Calculated properties

| crystal | space group | case | method | remark | result |
|---|---|---|---|---|---|
| 3C-silicon carbide | - | vanadium atom occupying a Si lattice site, 3C polytype, charge -1, spin 1, about Td symmetry, nucleus: C with 4 Si at 1.88 to 1.90 Å, 3.61 Å from the atom with the most spin, mean of 12 alike | HSE06 | - | isotropic ¹³C hyperfine coupling a -0.08 MHz; axial ¹³C hyperfine coupling b (A∥ = a + 2b) 0.43 MHz; net spin on the atom (in its Voronoi cell) 0.000 electrons |
| carbon | Fd-3m, cubic | Ge-O pair (GeC–OC), charge -1, spin 1/2, about C1 symmetry, nucleus: C with 3 C at 1.47 to 1.55 Å and 1 Ge at 2.24 Å, 2.94 Å from the atom with the most spin | r2SCAN on HSE06 geometries | in a test radical the isotropic part was over 25% off the all-electron value | isotropic ¹³C hyperfine coupling a 32.7 MHz; axial ¹³C hyperfine coupling b (A∥ = a + 2b) 5.27 MHz |